{"formula": "CaAlMn2Bi4", "sg": "Pmm2, no. 25", "xc": "DFT (PBEsol)", "net moment [μB/atom]": 0.00}